With rev-vdW-DF2//r²SCAN+rVV10, we obtain for the reaction O-H* + Ru(EtCp)2 → O-Ru(EtCp)* + EtCpH (Ru(EtCp)2 = bis(ethylcyclopentadienyl)ruthenium) at a full inhibitor layer of butanethiol (bound by BuSH + OH* → C4H9S* + H2O; 3.3 per nm²) on non-crystalline HfO₂ with 6.7 surface OH groups per square nanometer (1.19 nm² cell) (remark: not checked against measurements; one patch of a glass that a learned potential made; the separated products may be too high) a reaction energy (from the separated reactants to the separated products) of 1.10 eV.
Calculations on gaseous IrCp(CO)(NH3) with PBE0-D3(BJ) yield a dipole moment of 4.96 D, a HOMO energy of -4.62 eV, a calculated HOMO-LUMO gap of 3.67 eV, a zero-point energy of 346.9 kJ/mol, a standard entropy at 298 K of 413 J/(mol K) and a harmonic wavenumber of the strongest infrared band of 2019 cm-1.
Calculations on nitrogen on the oxygen site adjacent to carbon on the oxygen site in beta-Ga₂O₃ [C2/m, monoclinic] (charge -1, on the O site with 3 Ga at 1.84 to 1.94 Å, atom: C with 1 N at 1.56 Å and 3 Ga at 1.93 to 1.97 Å, part of the defect) with r²SCAN ΔSCF (remark: such values missed their lab check; less sure, as charge may have moved towards the hole) yield a core-level C 1s binding-energy shift (relative to interstitial C at charge +4) of -9.44 eV and a final-state (screening) part of the C 1s shift (relative to interstitial C at charge +4) of -1.04 eV.
With PBEsol ΔSCF on r²SCAN geometries, we obtain for Al on Si's site next to a vacancy of O in Si2N2O [Cmc21] (charge +1, atom: Al with 3 N at 1.75 to 1.76 Å, part of the defect) (remark: such values missed their lab check, which had only other elements) a core-level Al 2p binding-energy shift (relative to Al on Si's site at charge -1) of 2.07 eV.
Calculations on the reaction AlH3(N(CH3)3)* → AlH3* + N(CH3)3* on Al/Rh-terminated RhAl(110) with harmonic transition-state theory on r²SCAN+rVV10//rev-vdW-DF2 (remark: the same calculation in rev-vdW-DF2 missed its lab check on barriers; it probably has a faster way to split) yield a log10 of the forward rate constant in s⁻¹ (200 °C) of 4.2, a log10 of the forward rate constant in s⁻¹ (300 °C) of 5.9, a log10 of the forward rate constant in s⁻¹ (400 °C) of 7.1, a log10 of the backward rate constant in s⁻¹ (300 °C, per site at unit coverages) of 8.0 and a log10 of the reaction probability per collision from the gas (300 °C) of 0.0.
Calculations on CdTe [F-43m] (in tension along [100], other stresses relaxed) with DFT (r2SCAN) yield a volume change (at 30% tensile strain) of 8.4 %.
With r²SCAN+rVV10, we obtain for the etch step *In + *OH + HF(g) + H2O(g) → *In-F + H2O(g) + H2O(g) (HF turning OH into H2O, with H2O as the proton's relay, with its F going to In) on amorphous InGaZnO4 with 6.9 OH per nm² (1.16 nm² cell) (remark: not checked against measurements; a barrierless path may exist; a higher saddle may lie on the way; one patch of a glass that a learned potential made; the saddle covers only a later part of the step; the saddle covers only part of the step; the surface is metastable, as it has a lower form) a reverse barrier (from the adsorbed products) of 0.18 eV.
Calculations on wurtzite ZnO with Li on 8.33% of the cation sites and B on 8.33% of the cation sites (stress-free, one quasi-random Zn40Li4B4O48 cell) with r²SCAN+rVV10 (remark: not checked against measurements) yield a static permittivity perpendicular to c (at fixed strain) of 9.55 and a static permittivity along c (at fixed strain) of 9.60.
Calculations on tetraisopropoxohafnium adsorbed on a full inhibitor layer of acetylacetone (enol) (bound by Hacac → C5H7O2* + ½ H2; 2.7 per nm²) on clean Cu(111) surface (1.48 nm² cell, gas at 10 Pa) with transition-state theory on rev-vdW-DF2//r²SCAN+rVV10 (remark: not checked against measurements; the inhibitors move aside, over an unknown barrier; with estimated vibrations) yield a log10 of the equilibrium fractional coverage by the intact molecule, ignoring reactions (250 °C) of -9.7.
Calculations on HNMe2 adsorbed on bare GaN(10-10) (coverage 1.01 per nm², intact) with r²SCAN+rVV10 yield a net Bader charge on the adsorbate of 0.10 e and a vacuum level shift on adsorption of -1.04 eV.
With r²SCAN-D4//rev-vdW-DF2, we obtain for solid Al(C9H21Si2)3 (C9H21Si2 has SMILES C[Si](C)(C)C=C[CH-][Si](C)(C)C) (molecular crystal, space group P-1, 2 formula units per primitive cell) (remark: the same calculation in rev-vdW-DF2 missed its lab check on differences between like compounds) a static sublimation energy (no vibrations) of 142.1 kJ/mol, a sublimation enthalpy at 298 K (estimated as the static energy minus 2RT) of 137.2 kJ/mol and a D4 dispersion part of the static sublimation energy of 114.4 kJ/mol.
With RPBE, we obtain for Ni substituting for W at the Σ7 (321)[-111] symmetric tilt grain boundary in bcc W (one Ni atom per 0.38 nm² of boundary, pulled along its normal at 0 K with the lateral lattice held, 60-site bicrystal 5.5 Å across at its narrowest with boundaries 13 Å apart, strain counted from the clean bicrystal's length, tension positive) (remark: not fully relaxed) a normal stress (at 10.5% strain) of 19.8 GPa and a normal stress (at 12% strain) of 19.5 GPa.
Calculations on the aqueous conversion of [Au(C6H4N3)(H2O)] (linear, singlet, ligand bound by 1 ring N) to [Au(C6H5N3)(OH)] (linear, singlet, ligand bound by 1 ring N, protonated at ring N) (balanced by liquid water; ligand, in any protonation state: benzotriazole) with ωB97M-V/SMD//B3LYP-D4 with no outer waters (remark: not checked against measurements) yield a standard Gibbs energy change at 25 °C of 3.2 kJ/mol.
With ωB97M(2)//PBE0-D3(BJ), we obtain for the gas-phase reaction Zr(MeCp)(NEtMe)3 → Zr(MeCp)(NEtMe)2 + NEtMe (remark: not checked against measurements) a bond dissociation enthalpy at 298 K of 353.4 kJ/mol.
Calculations on gaseous SnH(NH2)2⁺ (singlet, cation of: diamidohydridotin) with ωB97X-D3(BJ) yield a Hirshfeld charge on the Sn atom of 0.93 e, a Hirshfeld charge on the lone H on the central Sn of 0.03 e and a Hirshfeld charge on each amido ligand of 0.02 e.
Calculations on an unsupported (100) film with a thickness of 0.66 nm, made of CoSi [P2₁3, cubic] (12 atomic layers, both faces Co/Si-terminated and cut 0.87 Å above the next Co/Si layer, with 5.2 F atoms/nm² adsorbed in an ordered layer on the top face, 300 K, current along the more conductive in-plane <100> axis) with DFT (r2SCAN) (remark: not checked against measurements; magnetic here, unlike the bulk, perhaps spuriously; functionals differ widely on its moments) yield a ballistic conductance per width of 2.75 G₀/nm, a ballistic conductance per cross-sectional area of 0.324 ×10¹⁵ S/m², a ratio to the bulk's ballistic conductance per area of 4.94, a ratio to the bulk's conductivity (at the same constant relaxation time) of 7.40, a share of the ballistic conductance in the majority spin channel of 74 % and a ratio to the clean film's ballistic conductance (along the same crystal direction) of 0.798.
Calculations on the gas-phase reaction Te(NEt2)2 + NH3 → Te(NH2)(NEt2) + HNEt2 with ωB97M(2)//PBE0-D3(BJ) (remark: not checked against measurements; the barrier from the reactants' complex may be much higher) yield an activation enthalpy at 298 K (one step, from separated reactants) of 77.2 kJ/mol.
Calculations on the etch step (*O)3SiF + H2O(g) + H2O(g) → (*O)2SiF(OH) + *OH + H2O(g) (H2O breaking the Si-O back bond, with a second H2O as the proton's relay) on α-cristobalite SiO₂(101) slab terminated by 4.9 single Si–OH groups per nm² of surface (1.63 nm² cell) with transition-state theory on HSE06-D3(BJ)//r²SCAN+rVV10 with a ωB97M-V cluster correction (remark: r2SCAN+rVV10 missed its lab check on barriers; the products lie above the transition state) yield a log10 of the rate constant of crossing the barrier in s⁻¹ (from the adsorbed state, 25 °C) of -12.7, a log10 of the rate constant of crossing the barrier in s⁻¹ (from the adsorbed state, 250 °C) of -2.7 and a log10 of the rate constant of crossing the barrier in s⁻¹ (from the adsorbed state, 600 °C) of 2.6.
With rev-vdW-DF2, we obtain for adsorbed AlCl on the Al/Ir-terminated (110) surface of IrAl (1.02 nm² cell) (remark: not checked against measurements; the surface itself rearranges) a mean adsorption energy per adsorbate (negative if bound) (9.8 per nm²) of -2.70 eV.
Calculations on a palladium substitutional in Si (charge -1, spin 1/2, about C1 symmetry, nucleus: Si with 4 Si at 2.34 to 2.36 Å, 3.88 Å from the atom with the most spin) with PBEsol on HSE06 geometries (remark: not the lowest state that a search found; the ground state is unsure) yield a net spin on the atom (in its Voronoi cell) of 0.031 electrons.
With optB88-vdW//rev-vdW-DF2, we obtain for the reaction Mo((CH3)3CN)2* + O* → Mo(CH3C(CH2)(CH3)N)((CH3)3CN)* + OH* on Mo(321) (remark: this method puts whole depositions too far uphill) a reaction energy (each species adsorbed separately) of -0.18 eV.
With HSE06 on r²SCAN geometries, we obtain for an O atom (bonded to 1 In and 3 Zn at 1.95 to 2.36 Å) in non-crystalline In-Zn oxide of metal composition In:Zn = 1:1 (defect-free, quenched sample 1) (remark: such values missed their lab check; a learned potential made the glass) a quadrupole coupling C_Q of ¹⁷O of -1.58 MHz.
With DFT-PBEsol, we obtain for the Ruddlesden-Popper phase Sr₃Zr₂O₇ (stress-free, space group Cmc21, the ideal Ruddlesden-Popper cell's axes a ≤ b, single domain at 0 K and fixed strain) (remark: not checked against measurements) a lowest principal static permittivity of 19.1, a middle principal static permittivity of 29.0 and a highest principal static permittivity of 36.0.
With DD-PBE0, we obtain for N on O's site in amorphous In-Ga-Zn oxide (In:Ga:Zn = 10:1:1) (at an O site originally bonded to Ga at 1.84 Å, In at 2.04 Å, In at 2.14 Å) (remark: a learned potential made the glass; not checked against measurements, and a related check on crystals missed; one site in one model) a reaction energy of filling the O vacancy (negative if favourable) (from ½N2, charge 0 when empty and -1 when filled, Fermi level at the conduction band minimum) of 0.70 eV and a reaction energy of filling the O vacancy (negative if favourable) (from ½N2, charge +2 when empty and -1 when filled, Fermi level at the conduction band minimum) of 0.21 eV.
Calculations on an isolated pair of neutral H and Ag atoms (lowest electronic state found, relative to the separate atoms) with scalar-relativistic PBE0 (remark: not checked against measurements) yield an interaction energy (0.05 Å apart) of 8839.0 eV, an interaction energy (0.07 Å apart) of 5520.9 eV, an interaction energy (0.1 Å apart) of 3212.8 eV, an interaction energy (0.125 Å apart) of 2219.0 eV, an interaction energy (0.15 Å apart) of 1610.0 eV and an interaction energy (0.2 Å apart) of 947.6 eV.
With ωB97X-D3(BJ), we obtain for gaseous Co(CO)(NO)(NCMe)⁻ (doublet, anion of: (acetonitrile)(carbonyl)(nitrosyl)cobalt) (remark: the ion is at best metastable) a Co-C distance (center to ligand) of 1.748 Å, a shortest Co-N distance (center to ligand) of 1.737 Å, a longest Co-N distance (center to ligand) of 1.889 Å, a smallest C-Co-N angle of 103 degrees, a largest C-Co-N angle of 137 degrees and a N-Co-N angle of 120 degrees.
With one-shot HSE06 on r²SCAN+rVV10 orbitals and geometries, we obtain for a free-standing (100) slab of tetragonal (P42/nmc) Hf₀.₅Zr₀.₅O₂ with 8 cation layers (indexed on a 3.6 × 3.6 × 5.2 Å cell, Hf and Zr in alternate planes, with 3 × (O replaced by NH) on each face per 37 Å² cell) (remark: not checked against measurements; it may have no barrier to the lower form; only metastable) a surface energy (mean of both faces, relative to the crystal and free NH3 and H2O at 0 K) of 2.60 J/m2 and an energy relative to the bulk monoclinic (P21/c) phase and free NH3 and H2O at 0 K of 878.9 meV per cation.
With DD-RSH-CAM, we obtain for an aluminum interstitial in cubic SrTiO₃ [Pm3̄m, cubic] (remark: a further charge may be stable; a lower state may be missing; this method missed its lab check) a highest stable charge of 3 e and a lowest stable charge of 0.00 e.
Calculations on Mg/Hf co-substituted AlN in the layered hexagonal phase, kept flat, with cation-site fractions of 12.5% and 12.5%, respectively (stress-free, one quasi-random Al36Mg6Hf6N48 cell) with DFT (r2SCAN) (remark: not checked against measurements) yield an energy relative to the wurtzite phase of 120.8 meV per formula unit.
Calculations on N bound to the Al vacancy in Ru₂Al₃ [I4/mmm, tetragonal] (the lowest of the inequivalent Al sites, N next to 1 Al and 4 Ru) with PBEsol on rescaled r²SCAN geometries (remark: not checked against measurements) yield a binding energy of interstitial N to the vacancy (positive if they attract, without zero-point energy) of 0.86 eV and a binding energy of interstitial N to the vacancy (positive if they attract, with zero-point energy from r2SCAN) of 0.88 eV.
With TASK on r²SCAN geometries, we obtain for InP (F-43m) with Si on 6.25% of the In sites (1.2×10²¹ cm⁻³) (periodic array of neutral dopants, at the undoped r2SCAN+rVV10 lattice, no spin-orbit coupling) (remark: the same calculation in HSE06 missed its lab check) a rise of the absorption edge (undoped host with as many electrons in rigid bands) of 0.973 eV, an optical effective mass (undoped host with as many electrons in rigid bands) of 0.311 m_e and a unscreened plasma energy (undoped host with as many electrons in rigid bands) of 2.33 eV.
Calculations on Y:Hf₀.₅Zr₀.₅O₂, tetragonal P42/nmc, 6.25% cation-site substitution with 1.56% compensating and 3.12% additional uncompensated O-site vacancies (stress-free, one quasi-random Hf15Zr15Y2O61 cell) with hybrid DFT (HSE06) (remark: not checked against measurements) yield a calculated band gap (counting any defect levels) of 1.90 eV.